CuNa₃O₂ in P4₂/mnm / DFT-HSE06 / calculated Eg (direct): 3.00 eV